With r2SCAN-D4//ωB97X-D3(BJ), we obtain for the gas-phase dissociative electron attachment e⁻ + PH2(OEt) → PH(OEt)⁻ + H (remark: not checked against measurements) a thermochemical threshold energy at 0 K of 2.44 eV.
With r2SCAN-D4//ωB97X-D3(BJ), we obtain for the formation of the MoClBr₃⁺/Cl⁻ ion pair in electron collisions with free MoCl₂Br₃ molecules (remark: not checked against measurements) a thermochemical threshold energy at 0 K of 6.75 eV.
Calculations on the gas-phase dissociative ionization e⁻ + n-C4H10 → nBu⁺ (rearranged) + H + 2 e⁻ (parent molecule: butane) with B2GP-PLYP-D3(BJ)//ωB97X-D3(BJ) (remark: this method's mean absolute error is over its lab check's limit) yield a thermochemical threshold energy at 0 K of 11.24 eV.
Calculations on dissociative electron capture by NI to give N + I⁻ in the gas phase with ωB97M-V//ωB97X-D3(BJ) (remark: not checked against measurements) yield a thermochemical threshold energy at 0 K of -1.37 eV.